DFT results

Calculations on a hydrogen-on-nitrogen substitution (H_N) in AlN with HSE06 yield a distance from the H atom to its nearest neighbour, Al (charge -2) of 1.75 Å and a displacement of the H atom from the lattice site (charge -2) of 1.36 Å.